Calculated properties

Within r2SCAN meta-GGA, MgAg2Sb (space group P4/mmm) is found to have a bulk resistivity times mean free path along the axis where the product is largest of 17.3 ×10⁻¹⁶ Ω m².
Within r2SCAN shifted to the HSE06 gap, Sr4Ru2O9 (space group P321) is found to have a n(E ⊥ c) at 589 nm of 2.31 and a refractive index at 589 nm for light polarized along c of 2.27.
Within r2SCAN+U, KVMoF6 (space group P312) is found to have a distance to the convex hull of 45 meV/atom and a D<sub>calc</sub> of 3.33 g/cm^3.
Within r2SCAN+U, BaPbCu<sub>2</sub>F<sub>8</sub> (space group I422, #97) is found to have a net spin moment of 0.00 Bohr magnetons per atom.
Within r2SCAN meta-GGA, Hf4FeRh3 (space group P4/mmm) is found to have a nearest-neighbour Hf–Fe distance of 2.75 Å and a nearest-neighbour Hf–Rh distance of 2.77 Å.
Within r2SCAN+rVV10, Cs2Mg2BiSb (space group P4mm) is found to have a nearest-neighbour Mg–Sb distance of 2.94 Å, a nearest-neighbour Mg–Bi distance of 2.99 Å, a nearest-neighbour Cs–Bi distance of 3.84 Å and a nearest-neighbour Cs–Sb distance of 3.84 Å.
Within r2SCAN+U, CoSb<sub>2</sub>O<sub>6</sub> (space group P4<sub>2</sub>/mnm, #136) is found to have a B<sub>0</sub> of 199 GPa.
MgTiTa (space group P4/nmm, #129) was studied in r2SCAN meta-GGA, where its imaginary dielectric function ε<sub>2</sub> (interband only) at 3 eV equals 15 and its imaginary dielectric function ε<sub>2</sub> (interband only) at 5 eV equals 7.7.